compound; symmetry; method; volume [Å^3/atom]
CsKLu2P2O; No. 107; r2SCAN; 26.3
Hg3Se2Te; No. 157; PBEsol; 30.8
LaTaSi3; No. 194; r2SCAN; 19.4
V7Mo2; No. 12; PBEsol; 13.4